Computed values

[DFT-PBEsol] Cu₂ZnSiS₃Te (space group Cc, No. 9): atomic volume = 19.6 Å3/atom